When ClHg2P in P3m1 is calculated with PBE+D4, the lowest zone-center optical phonon frequency (negative if imaginary) is 13.80 cm^-1.

When Al2BGaN4 in P3m1 is calculated with PET-OMAD-S (machine-learned potential), the lowest zone-center optical phonon frequency (negative if imaginary) is 125.6 cm^-1.

When a sheet of CuO is calculated with GGA-PBEsol, the lowest zone-center optical phonon frequency (negative if imaginary) is 119.5 cm^-1.

We ran PET-OMAD-S (machine-learned potential) on AuCuSn2 in P-3m1 and found that its lowest zone-center optical phonon frequency (negative if imaginary) is 81.43 cm^-1.

When CaScGaC2 in P-4m2 is calculated with GGA-PBEsol, the lowest zone-center optical phonon frequency (negative if imaginary) is -104.3 cm^-1.

We ran SevenNet-0 (machine-learned potential) on Hf2N6NbTi3 in Cm and found that its lowest zone-center optical phonon frequency (negative if imaginary) is 84.19 cm^-1.

We ran MACE-MPA-0 (machine-learned potential) on MoW in Cmmm (uniaxial strain ∥ [001]: +1.5%, transverse dimensions constant) and found that its lowest zone-center optical phonon frequency (negative if imaginary) is 143.9 cm^-1.

When AlGaSbAs in Cm is calculated with PET-OMat-S (machine-learned potential), the lowest zone-center optical phonon frequency (negative if imaginary) is 50.42 cm^-1.